When a Zn atom (neighbours O at 1.93, 1.95 and 1.95 Å; nearest metal Ga at 2.70 Å; 2.26 Å from the defect) at an O vacancy (charge +1; the missing O was bonded to 2 Ga and 3 Zn; nearest metals Ga at 1.6 Å, Zn at 2.3 Å, Zn at 2.4 Å, Ga at 2.4 Å and Zn at 2.4 Å) in a-InGaZnO4 (low density, 5.53 g/cc) is calculated with r2SCAN (remark: not checked against measurements; a learned potential made the glass; the isotropic part lacks core polarization; this form is never the stable one in HSE06), the ⁶⁷Zn isotropic hf coupling is 1.9 MHz, the principal ⁶⁷Zn HFCC (smallest in magnitude) is 1.3 MHz, the ⁶⁷Zn hyperfine principal value (intermediate in magnitude) is -2.8 MHz and the ⁶⁷Zn hyperfine tensor eigenvalue of greatest magnitude is 7.2 MHz.